vdW-DF-C09 gives the (100) surface of Zr2TaSi2 (P4/mbm) (13.7 Å film) an E_vac − EF of 3.45 eV.
r2SCAN gives the (110) surface plane of tetragonal Ni8Cu (I4/mmm) (film thickness 20.8 Å) an E_vac − EF of 4.88 eV.
r2SCAN gives the (100) surface plane of CuAl2-type AgIn2 (film thickness 6.8 Å) an E_vac − EF of 4.15 eV.
r2SCAN predicts that the (10-10) surface plane of trigonal FeCo3Pd2 (P-3m1) (film thickness 4.5 Å) has an E_vac − EF of 4.68 eV.
r2SCAN gives the (111) surface of CrCo3 (Pm-3m) (6.0 Å film) (remark: doubtful: the cells may be in different spin or electronic states, so their differences needn't come from the stated change) an E_vac − EF of 5.10 eV.
HSE06 gives the (110) surface plane of tetragonal WMo9 (P4/mmm) (film thickness 6.6 Å) an E_vac − EF of 4.81 eV.
PBEsol predicts that the (11-20) surface plane of trigonal Ru2RhCo3 (P3m1) (film thickness 6.6 Å) has an E_vac − EF of 4.55 eV.
PBEsol gives the (110) surface plane of tetragonal HfMoSi4 (P4/mmm) (film thickness 4.5 Å) an E_vac − EF of 4.22 eV.
r²SCAN+SOC predicts that the (10-11) surface plane of rhombohedral Pt2Sn3 (R-3c) (film thickness 8.3 Å) has an E_vac − EF of 4.44 eV.
r²SCAN+SOC gives the (10-11) surface plane of rhombohedral Ta2Mo5 (R-3m) (film thickness 11.4 Å) an E_vac − EF of 3.87 eV.
PBEsol gives the (001) surface plane of orthorhombic TaV5W6 (Immm) (film thickness 6.5 Å) an E_vac − EF of 4.90 eV.
PBEsol predicts that the (110) surface plane of orthorhombic VCu3O6 (Cmc2_1) (film thickness 13.2 Å) has an E_vac − EF of 6.27 eV.
HSE06 predicts that the (110) surface plane of tetragonal ScNi5Al4 (P4/mmm) (film thickness 6.1 Å) has an E_vac − EF of 4.41 eV.
SOGGA gives the (110) surface of V3Al (P4/mmm) (8.6 Å film) an E_vac − EF of 4.76 eV.
r²SCAN+SOC predicts that the (100) surface of LaZnRhGe2 (I-4m2) (8.3 Å film) has an E_vac − EF of 3.61 eV.
vdW-DF-cx gives the (110) surface plane of tetragonal Nb2Ru3In (P4/mmm) (film thickness 9.0 Å) an E_vac − EF of 4.28 eV.